Computed values

1. Cd2HgTe3 (Imm2): SevenNet-l3i5 (machine-learned potential) mean atomic volume 37 A^3/atom
2. Ni4Ti (I4/m): DFT-PBEsol mean atomic volume 11 A^3/atom
3. ordered Sc3Te0.5Se0.5 (Amm2): AM05 mean atomic volume 22 A^3/atom
4. Ce2Cu2O2TeS (Imma): SevenNet-0 (machine-learned potential) mean atomic volume 18 A^3/atom
5. MnNi5AlGa (Fmm2): MACE-MPA-0 (machine-learned potential) mean atomic volume 12 A^3/atom
6. LaHCl2 (R3m): r2SCAN+D3(BJ)-ATM+SOC mean atomic volume 23 A^3/atom
7. I6NbRb2 (Fm-3m): DFT (LDA) mean atomic volume 37 A^3/atom
8. AgBa5Zn4 (P4/mmm): DFT-r2SCAN mean atomic volume 34 A^3/atom
9. BiGaIn6 (P4/mmm): DFT-PBEsol mean atomic volume 25 A^3/atom
10. Be2P2Ra (I4/mmm): DFT-r2SCAN mean atomic volume 19 A^3/atom
11. La2MgO4 (Cmce): DFT-PBEsol mean atomic volume 14 A^3/atom
12. Ti5WGe2Si2 (Cmmm): PET-OMAD-S (machine-learned potential) mean atomic volume 15 A^3/atom